According to HSE06+D3(BJ), a palladium-on-silicon substitution (Pd_Si) (site 2 of 2) in monoclinic SiSe2 (P2_1/c) (sublattice concentration 1/8) (remark: doubtful: this method may have relaxed the cell to another structure than the given one) has a theoretical largest energy gap near the Fermi level of 1.039 eV and a theoretical energy gap between occupied and unoccupied states of 1.039 eV. When undoped SiSe2 (phase not stated) is measured, the band gap is 2.4 eV.
According to PBEsol, a neutral Se vacancy (site 2 of 6) in YTlP2Se6 (P21) (40-atom cell) has a theoretical largest energy gap near the Fermi level of 1.183 eV and a theoretical energy gap between occupied and unoccupied states of 1.183 eV.
According to M06, a gold-on-copper substitution (Au_Cu) in wurtz-stannite Cu2ZnSiS4 (25% Au substitution) has a theoretical largest energy gap near the Fermi level of 3.372 eV and a theoretical energy gap between occupied and unoccupied states of 3.372 eV. When undoped Cu2ZnSiS4 (orthorhombic, wurtzite-derived, Pmn21) is measured, the band gap is 3.04 eV.
According to HSE06, pyrochlore In2Ge2O7 has a theoretical largest energy gap near the Fermi level of 3.157 eV and a theoretical energy gap between occupied and unoccupied states of 3.157 eV. Experimentally, In2Ge2O7 (C2/m) has a band gap of 4.43 eV.